Computed values

transition-state theory on optB88-vdW//r2SCAN+rVV10 predicts that the reaction OH* + FC6H4NH2 → C6H5FN* + H2O on methylated amorphous SiO2 (a model of SiOCH), with 2.8 Si-CH3 and 1.4 OH per nm² (1.45 nm² cell, gas at 10 Pa) (remark: r2SCAN+rVV10 missed its lab check on sticking probabilities; one patch of a glass that a learned potential made; the slab may have a lower form; with estimated vibrations) has a lg(r_net / s⁻¹) per site, competing pathways excluded, T = 150 °C of -10.2, a lg(r_net / s⁻¹) per site, competing pathways excluded, T = 250 °C of -8.5, a lg(r_net / s⁻¹) per site, competing pathways excluded, T = 350 °C of -7.4 and a lg(r_net / s⁻¹) per site, competing pathways excluded, T = 450 °C of -6.6. LAK on r2SCAN geometries predicts that an O atom (neighbours Zn at 1.97 Å (which has 4 O), Zn at 2.02 Å (4 O), Zn at 2.03 Å (4 O), In at 2.10 Å (4 O); 3.08 Å from the defect) at an O vacancy (charge +1; the missing O was bonded to 1 In and 3 Zn; nearest metals Zn at 1.7 Å, In at 1.8 Å, Zn at 2.2 Å, Zn at 2.7 Å and In at 3.2 Å) in amorphous indium zinc oxide with an atomic In:Zn ratio of 1:2 (remark: a learned potential made the glass; it may ionize in a larger cell; this form is never the stable one in HSE06) has an atomic s spin population ρs in the PAW sphere of 0.007 electrons and a p component of the local spin magnetization in the PAW sphere of 0.077 electrons. PBEsol at r2SCAN's lattice predicts that the H_i-N_O complex in ferroelectric orthorhombic HfO2 (charge 0, at a 3-fold site of O, C1 symmetry, local vibrational mode: the 3rd highest of 3, a bend or wag of H across its bond to N) (remark: may lie within the host's longitudinal optical band) has a harmonic frequency of 791 1/cm. ωB97M-V//ωB97X-D3(BJ) predicts that gaseous SiMe(SiH3) (name: methyl(silyl)silicon) has a Si 3p AO contribution to the ionized MO (vertical ionization) of 66 %, a Si 3s AO contribution to the ionized MO (vertical ionization) of 18 %, a H 1s AO contribution to the ionized MO (vertical ionization) of 10 %, a proportion of the orbital losing an electron on vertical ionization that is not described by the free atoms' occupied shells of 4 % and an RMS radius of the vertically ionized orbital of 1.9 angstrom. r2SCAN predicts that O interstitial in 4:2:3 (In:Ga:Zn) amorphous In-Ga-Zn oxide (at a site where it rests at charge 0 as a peroxide ion, with O bonded to Ga at 1.89 Å, Zn at 2.09 Å, and O bonded to Ga at 2.05 Å, Zn at 2.25 Å, In at 2.40 Å) (remark: a learned potential made the glass; not checked against measurements, and a related check on crystals missed; a single hole may be bound too weakly; one site in one model) has a (-1/0) thermodynamic transition level below the conduction band edge of -0.09 eV, a (-2/-1) thermodynamic transition level below the conduction band edge of 0.81 eV, a (-1/0) thermodynamic transition level above the valence band edge of 1.22 eV and a (-2/-1) thermodynamic transition level above the valence band edge of 0.32 eV. a collision-limit estimate on r2SCAN-D4//PBE0-D3(BJ) gives the gas-phase reaction [Zn(SiMe3)2]2 → 2 Zn(SiMe3)2 (remark: not checked against measurements; the dimer is a loose pair) a maximum possible log10 k∞ at 200 °C, k∞ in s⁻¹ of 12.1. DD-PBE0 on HSE06 geometries gives W on In's site next to a vacancy of Ga in InGaZnO4 (P2/m) (Ga and Zn ordered in rows, charge +1, spin 1/2, on the In site with 6 O at a mean 2.19 Å, about C1 symmetry) (remark: not fully relaxed) a sum of Ga atomic spin populations of -0.01 electrons, a sum of In atomic spin populations of 0.00 electrons, a sum of O atomic spin populations of 0.99 electrons, a sum of W atomic spin populations of 0.00 electrons and a sum of Zn atomic spin populations of 0.02 electrons. r2SCAN on r2SCAN+rVV10 geometries gives a surface Mo atom (bonded to 10 Mo, and to F of the adsorbate; 0.1 Å above the adsorbate-free surface's top heavy atom; one of 5 alike) beside reacted SiF4 (split into F3Si (on Mo) and F (on Mo)) on bare Mo(110) (coverage 0.89 per nm²) (remark: other products may be lower) a ground-state QTAIM charge of Mo of 0.14 e, an atoms-in-molecules (AIM) charge on Mo with the core vacancy present and its charge counted of -0.29 e and a range of initial-state Mo 3d5/2 core-level shifts among like atoms (max − min) of 0.06 eV.